crystal & symmetry & method & result \\
\hline
TiCo$_2$Ni & Cmcm & r²SCAN & net magnetic moment μ 0.57 Bohr magnetons per atom \\
LiCo$_2$MnO$_4$ & P-1 & r2SCAN+U & E$_{form}$ -1.66 eV/atom \\
FeRuO$_3$F$_2$ & P-1 & r²SCAN & net magnetic moment μ 0.29 Bohr magnetons per atom \\
Th$_3$Fe & Cmcm & LDA & V/N 24.3 Å³ per atom \\
Cs2ZnMn2S4 & P42/nnm & r2SCAN+rVV10 & E$_{form}$ -1.26 eV/atom \\
NbSiBr$_7$Cl & C2/m & r2SCAN+D4 & net magnetic moment μ 0.00 Bohr magnetons per atom \\
AgIrTe$_2$ & Fd-3m & r²SCAN & shear modulus μ 20 GPa; Young's modulus E 56 GPa \\
Hf$_4$Ru$_7$As$_6$ & Im-3m & PBE & E$_{form}$ -0.63 eV/atom \\